Computed values

Within r2SCAN meta-GGA, Ba2ZnSi2O7 [C2/c, #15] is found to have a net magnetization of 0.00 μ_B/atom.
Ti4Ta2Ge5 (titanium tantalum germanide) [Ibam, #72] was studied in r2SCAN meta-GGA, where its net magnetization equals 0.00 μ_B/atom.
Within HSE06 hybrid DFT, FeWO4 (iron tungstate) [P-1, #2] is found to have a net magnetization of 0.00 μ_B/atom.
As measured, Co2FeGe (Fm-3m) has a saturation moment per atom of 1.43 μB (L2_1). L21 Co2FeGe was studied in r2SCAN meta-GGA, where its net magnetization equals 1.50 μ_B/atom.
Within r2SCAN meta-GGA, the V-Mn-Fe compound V8Mn2Fe [C2/m, #12] is found to have a net magnetization of 0.03 μ_B/atom.
TiMoB2 (titanium molybdenum boride) [Pmc2_1, #26] was studied in r2SCAN meta-GGA, where its net magnetization equals 0.00 μ_B/atom.
Within r2SCAN meta-GGA, CrGa4 [Pnnm] is found to have a net magnetization of 0.00 μ_B/atom.
Ni5InAs (nickel indium arsenide) [P4/mmm, #123] was studied in r2SCAN meta-GGA, where its net magnetization equals 0.00 μ_B/atom.
RbSrF3 [R3c] was studied in r²SCAN+rVV10, where its net magnetization equals 0.00 μ_B/atom.
Within r2SCAN meta-GGA, rhombohedral YOF [R-3m] is found to have a net magnetization of 0.00 μ_B/atom.
Within r2SCAN meta-GGA, Sr3B2S6 [C2/c, #15] is found to have a net magnetization of 0.00 μ_B/atom.
B19 MgCd was studied in r2SCAN meta-GGA, where its net magnetization equals 0.00 μ_B/atom.